CrMnSb2O8 (Cmmm) (+0.75% shear strain between [010] and [100]) was studied in HSE06 hybrid DFT, where its largest local magnetic moment (spin contribution) equals 3.769 μB. Within TM, Mg6FeS6O2 (I4/mmm) is found to have a largest local magnetic moment (spin contribution) of 1.913 μB. Within r2SCAN meta-GGA, Ba3Tb2O5Cl2 (I4/mmm) is found to have a largest local magnetic moment (spin contribution) of 5.828 μB. ZrCrSb (Pnma) (+1.6% uniaxial strain along [010], other dimensions held) was studied in PBEsol+U, where its largest local magnetic moment (spin contribution) equals 3.869 μB. VPtSe3Te (Cm) (+3% (100) biaxial strain, out-of-plane dimension fixed) was studied in rev-vdW-DF2, where its largest local magnetic moment (spin contribution) equals 1.137 μB, its E(ε) − E(0) equals 15.66 meV atom⁻¹ and its average in-plane stress (σ_xx + σ_yy)/2 (tensile > 0) equals 3.743 GPa. Within r2SCAN meta-GGA, BaMo2O4 (Imma) is found to have a largest local magnetic moment (spin contribution) of 2.294 μB. Mg3ZnV2O8 (R-3m) (under uniaxial strain of +2.4% in the [0001] direction) was studied in PBEsol+SOC, where its largest local magnetic moment (spin contribution) equals 0.970 μB and its magnitude of the largest atomic orbital magnetic moment equals 0.024 μB. C10H10FeN4O10 (P-1) (at 4.5 GPa) was studied in r2SCAN+rVV10 (remark: doubtful: the cells may be in different spin or electronic states, so their differences needn't come from the stated change), where its largest local magnetic moment (spin contribution) equals 3.583 μB.